First-principles data

Crystal	Space group	System	Theory	Remark	Result
Cd₂Li₂K₂Se₃S	C2, #5	-	PBEsol	-	hole effective mass (harmonic mean over directions) 0.487 m₀; Hill-averaged shear modulus G_H 9.24 GPa; modulus of elasticity (Hill average) 24.69 GPa; ν_H 0.336; speed of sound (longitudinal, polycrystalline) 3.067 km s⁻¹
InScY₂N₄	Cmmm, #65	P = 8 GPa	HSE06	-	computed electronic band gap 1.87 eV
LiRuO₃	Pmmm, #47	-	RPA@r2SCAN	-	E_form -1.11 eV per atom
AuAgCa₂	Amm2, #38	-	LDA	doubtful: it includes the strain energy of another functional's geometry	E_form -0.57 eV per atom
Cd₄S₃Te	Pm, #6	-	Stillinger-Weber (force field)	-	Hill-averaged shear modulus G_H 33.66 GPa; modulus of elasticity (Hill average) 84.12 GPa; highest Gamma-point phonon wavenumber of the calculated cell 372.2 1/cm; ν_H 0.250; speed of sound (longitudinal, polycrystalline) 4.407 km s⁻¹; S-wave velocity of the polycrystalline material 2.545 km s⁻¹
WMnSrBaO₆	F4̄3m, #216	-	PBEsol+U	-	maximum atom-resolved spin moment 4.159 Bohr magnetons
SnCa₄GeP₄	Cm, #8	-	PBEsol	-	E_form -0.83 eV per atom
Sc6Si2GeSe3	C2/m	-	PBEsol	-	E_form -1.25 eV per atom
GaAlP2	P-4m2	+2.25% shear strain between [100] and [001]	GFN1-xTB (tight binding)	-	total energy per atom referenced to zero strain 1.645 meV per atom; τ 1.088 GPa
hcp Ti	-	uniaxial strain ∥ [112̄0]: +1%, transverse dimensions constant	PBEsol	-	lowest ω_opt(Γ) (< 0 if imaginary) 128.6 1/cm
NiCo₂Mo₃	P6̄m2, #187	-	SevenNet-0 (machine-learned potential)	-	volume per atom 13.3 A^3/atom
PtLaI	P3̄m1, #164	(0001)-plane biaxial strain: +1.5%	HSE06+D3	-	computed minimum direct band gap 1.506 eV; total energy per atom referenced to zero strain 3.801 meV per atom; mean in-plane normal stress in the tension-positive convention 1.013 GPa